Calculated properties

Task: estimate the r²SCAN ΔSCF on r²SCAN+rVV10 geometries result for a surface O atom (bonded to 2 Si; 2.8 Å below the adsorbate-free surface's top heavy atom) beside reacted hexafluorobutadiene (split into C5H3F5 (with CH3 from the slab, with no bond to the surface) and F (on Si)) on a-SiO<sub>2</sub> (4.1 Si-CH<sub>3</sub>/nm²) (coverage 0.69 per nm²) (remark: its lab check passed, but had no case like this; one small patch, and a learned potential made the glass; other products may be lower).
Answer: core-level O 1s binding energy (from the vacuum level of the adsorbate-free surface, calibrated to one measured line) 537.44 eV, core-level O 1s binding-energy shift (relative to the substrate's own line) 0.11 eV, initial-state part of the O 1s shift (relative to the substrate's own line) -0.03 eV and final-state (screening) part of the O 1s shift (relative to the substrate's own line) 0.14 eV

Task: estimate the r²SCAN ΔSCF on r²SCAN+rVV10 geometries result for a surface O atom (bonded to 2 Hf, and to C of the adsorbate; level with the adsorbate-free surface's top heavy atom) beside intact adsorbed hexafluoroacetylacetone (enol) on bare monoclinic HfO2(-111) (coverage 0.76 per nm²) (remark: its lab check passed, but had no case like this; at best metastable, as a reacted form is lower).
Answer: core-level O 1s binding energy (from the vacuum level of the adsorbate-free surface, calibrated to one measured line) 537.13 eV, core-level O 1s binding-energy shift (relative to the substrate's own line) 1.64 eV, initial-state part of the O 1s shift (relative to the substrate's own line) 0.80 eV and final-state (screening) part of the O 1s shift (relative to the substrate's own line) 0.84 eV

Q: What does HSE06 ΔSCF on r²SCAN+rVV10 geometries give for a surface O atom (bonded to 2 Al, and to Al of the adsorbate; accepting an H bond from O; level with the adsorbate-free surface's top heavy atom) beside reacted AlMe (turned into CH4Al (with H from the slab, on O)) on hydroxylated α-Al<sub>2</sub>O<sub>3</sub>(0001) (15.3 bridging OH/nm²) (coverage 0.73 per nm²) (remark: its lab check passed, but had no case like this; other products may be lower)?
A: The core-level O 1s binding energy (from the vacuum level of the adsorbate-free surface, calibrated to one measured line) is 534.06 eV and the core-level O 1s binding-energy shift (relative to the substrate's own line) is -0.10 eV.

Q: What does PBEsol ΔSCF on r²SCAN+rVV10 geometries give for a surface O atom (bonded to 3 Zn, and to Al of the adsorbate; 1.6 Å below the adsorbate-free surface's top heavy atom) beside reacted AlEt3 (split into C4H10Al (on O) and C2H5 (on Ga)) on bare non-crystalline InGaZnO<sub>4</sub> (coverage 0.86 per nm²) (remark: its lab check passed, but had no case like this; one small patch, and a learned potential made the glass; other products may be lower)?
A: The core-level O 1s binding energy (from the vacuum level of the adsorbate-free surface, calibrated to one measured line) is 536.95 eV and the core-level O 1s binding-energy shift (relative to the substrate's own line) is 0.86 eV.